* SrMnGe (#129): r2SCAN+rVV10 single-axis rms displacement u_rms (Sr, 0 K) 0.043 Å, single-axis rms displacement u_rms (Mn, 0 K) 0.047 Å, single-axis rms displacement u_rms (Ge, 0 K) 0.043 Å
* langasite-type La3Ga5HfO14: r²SCAN single-axis rms displacement u_rms (La, 0 K) 0.035 Å, single-axis rms displacement u_rms (Ga, 0 K) 0.038 Å, single-axis rms displacement u_rms (Hf, 0 K) 0.029 Å, single-axis rms displacement u_rms (O, 0 K) 0.059 Å
* CsKYb2P2 (#99): r2SCAN+rVV10 single-axis rms displacement u_rms (Cs, 0 K) 0.052 Å, single-axis rms displacement u_rms (K, 0 K) 0.079 Å, single-axis rms displacement u_rms (Yb, 0 K) 0.039 Å, single-axis rms displacement u_rms (P, 0 K) 0.057 Å
* ordered Ga0.25Al0.75P (#215): r²SCAN single-axis rms displacement u_rms (Ga, 0 K) 0.042 Å, single-axis rms displacement u_rms (Al, 0 K) 0.051 Å, single-axis rms displacement u_rms (P, 0 K) 0.047 Å
* Ca10(O2)(PO4)6 (#147): r²SCAN single-axis rms displacement u_rms (Ca, 0 K) 0.049 Å, single-axis rms displacement u_rms (P, 0 K) 0.040 Å, single-axis rms displacement u_rms (O, 0 K) 0.061 Å
* Ca3PCl3 (#221): r2SCAN+rVV10 single-axis rms displacement u_rms (Ca, 0 K) 0.052 Å, single-axis rms displacement u_rms (P, 0 K) 0.050 Å, single-axis rms displacement u_rms (Cl, 0 K) 0.066 Å
* Ba4OF6 (P63mc): r²SCAN single-axis rms displacement u_rms (Ba, 0 K) 0.042 Å, single-axis rms displacement u_rms (O, 0 K) 0.061 Å, single-axis rms displacement u_rms (F, 0 K) 0.077 Å
* MgNiF4 (#109): r2SCAN+U single-axis rms displacement u_rms (Mg, 0 K) 0.050 Å, single-axis rms displacement u_rms (Ni, 0 K) 0.039 Å, single-axis rms displacement u_rms (F, 0 K) 0.059 Å
* Li4NCl (#166): r²SCAN single-axis rms displacement u_rms (Li, 0 K) 0.089 Å, single-axis rms displacement u_rms (N, 0 K) 0.061 Å, single-axis rms displacement u_rms (Cl, 0 K) 0.060 Å
* Mg2Ta2VO8 (#15): r2SCAN+U single-axis rms displacement u_rms (Mg, 0 K) 0.050 Å, single-axis rms displacement u_rms (Ta, 0 K) 0.028 Å, single-axis rms displacement u_rms (V, 0 K) 0.040 Å, single-axis rms displacement u_rms (O, 0 K) 0.054 Å
* spinel Y2MgSe4: r2SCAN+rVV10 single-axis rms displacement u_rms (Y, 0 K) 0.042 Å, single-axis rms displacement u_rms (Mg, 0 K) 0.060 Å, single-axis rms displacement u_rms (Se, 0 K) 0.044 Å
* Nd3MnGaS7 (#173): r²SCAN single-axis rms displacement u_rms (Nd, 0 K) 0.037 Å, single-axis rms displacement u_rms (Mn, 0 K) 0.050 Å, single-axis rms displacement u_rms (Ga, 0 K) 0.043 Å, single-axis rms displacement u_rms (S, 0 K) 0.051 Å
* C15 KBi2: r2SCAN+rVV10 single-axis rms displacement u_rms (K, 0 K) 0.071 Å, single-axis rms displacement u_rms (Bi, 0 K) 0.041 Å
* Ba4InTaO8 (Cmmm): r²SCAN single-axis rms displacement u_rms (Ba, 0 K) 0.037 Å, single-axis rms displacement u_rms (In, 0 K) 0.031 Å, single-axis rms displacement u_rms (Ta, 0 K) 0.027 Å, single-axis rms displacement u_rms (O, 0 K) 0.063 Å
* scheelite-type AgTcO4 (#88): r²SCAN single-axis rms displacement u_rms (Ag, 0 K) 0.048 Å, single-axis rms displacement u_rms (Tc, 0 K) 0.040 Å, single-axis rms displacement u_rms (O, 0 K) 0.068 Å
* SrCaCrF7 (#62): r2SCAN+U single-axis rms displacement u_rms (Sr, 0 K) 0.042 Å, single-axis rms displacement u_rms (Ca, 0 K) 0.048 Å, single-axis rms displacement u_rms (Cr, 0 K) 0.039 Å, single-axis rms displacement u_rms (F, 0 K) 0.067 Å